[PBE] Cr3FeO6 (space group R3), -1% biaxial strain in the (0001) plane: atomic volume = 9.8 Å³/atom
[PET-OMAD-S (machine-learned potential)] CdGePAs (space group R3m), -3% uniaxial strain along [0001]: elastic strain energy = 5.335 meV/atom, σ_uniaxial (tensile > 0) = -2.268 GPa
[HSE06] TiSSe, 2D sheet, in the unit cell of ZrSSe: calculated band gap E_g = 0.93 eV
[PW91] Mo2SeS3, sheet: calculated minimum vertical band gap = 1.734 eV
[r2SCAN] Au2In (space group No. 194) (remark: doubtful: it includes the strain energy of another functional's geometry): heat of formation = -0.11 eV/atom
[PET-OMat-S+D3(BJ) (machine-learned potential)] Li2La2Ti3O10 (space group I4/mmm), +0.75% biaxial strain in the (110) plane: elastic strain energy = 0.870 meV/atom, average in-plane stress (tensile positive) = 1.583 GPa
[PBE] GePS3 (space group No. 7): calculated band gap E_g = 2.11 eV
[PBEsol] Cs2NaAlCl6 (space group Fm-3m), -1% biaxial strain in the (001) plane: calculated density = 3.346 g/cm^3, average nearest-neighbor distance ⟨d_NN⟩ = 2.620 Å, min. Cl–1NN distance = 2.325 Å, maximum distance from Cl to its first-shell neighbors = 2.341 Å, ε_zz (z normal to the (001) plane) = 0.641 %
[PET-MAD-S 1.6 (machine-learned potential)] BaSrPt10 (space group No. 191): heat of formation = -0.59 eV/atom
[PBE+D3(BJ)] ilmenite NaBiO3 (space group No. 148): calculated band gap E_g = 1.11 eV; vs expt.: band gap = 2.6 eV
[PBE] KFe2As2 (space group No. 139): density of states N(E) averaged over approximately E_F ± 0.2 eV = 0.765 states/eV per atom, spin polarization around the Fermi energy = -64.69 %, largest atomic spin magnetic moment = 1.105 μ_B
[MACE-MPA-0 (machine-learned potential)] NaLiTa2S6 (space group No. 146): atomic volume = 21.0 Å³/atom
[optB86b-vdW] GaBAsSb (space group No. 160): reciprocal of the direction-averaged inverse hole effective mass = 0.136 m_0
[GFN1-xTB (tight binding)] SnSi11 (space group No. 21), biaxial ε_∥ = -0.75%, (001) plane: density of states N(E) averaged over approximately E_F ± 0.4 eV = 0.504 states/eV per atom, elastic strain energy = 1.560 meV/atom, average in-plane stress (tensile positive) = -1.934 GPa
[r2SCAN] Ge5Si3 (space group P3m1), -1.2% biaxial strain in the (0001) plane: ε_zz (z normal to the (0001) plane) = 0.385 %
[PBE] Fe2PtNi (space group No. 10), biaxial ε_∥ = -0.75%, (001) plane: atomic volume = 12.6 Å³/atom
[SCAN] InBSbAs (space group No. 156): density of states N(E) averaged over approximately E_F ± 0.2 eV = 0.032 states/eV per atom
[MACE-MPA-0+D3(BJ) (machine-learned potential)] 3R-WS2, ε_[0001] = +2%, uniaxial: elastic strain energy = 0.926 meV/atom, σ_uniaxial (tensile > 0) = 0.819 GPa
[r2SCAN] TlCr3TaO9 (space group No. 188): largest atomic spin magnetic moment = 1.950 μ_B
[AM05] GaAlN2 (space group No. 156), ε_[1-100] = -2%, uniaxial: calculated minimum vertical band gap = 2.600 eV
[PBEsol] AlNbO4 (space group No. 115), in the unit cell of ScNbO4 (remark: doubtful): reciprocal of the direction-averaged inverse hole effective mass = 0.980 m_0
[LDA] CoAl2 (space group No. 164): atomic volume = 12.8 Å³/atom
[PBE] VGeO4 (space group No. 65), in the unit cell of MnGeO4: magnetic moment per atom = 0.16 μ_B/atom
[PBEsol] SrPdO2 (space group P4/mmm), on the lattice of BaPdO2: average Fermi velocity = 2.262 10⁵ m/s, arithmetic mean of the Voigt and Reuss shear moduli = 38.27 GPa, VRH Young's modulus = 97.90 GPa, second-order elastic constant C11 = 198.0 GPa, second-order elastic constant C12 = 112.8 GPa, second-order elastic constant C13 = 11.71 GPa